{"compound": "O at the Σ3 symmetric tilt GB (coherent twin, plane (112), axis [11̄0]) in bcc Mo", "system": "1.37 solute atoms per nm²", "method": "DFT (PBEsol)", "remark": "the same calculation in r2SCAN missed its lab check", "E_seg at the most stable site (reference: most stable site in bulk Mo, negative = bound) [eV]": -1.52}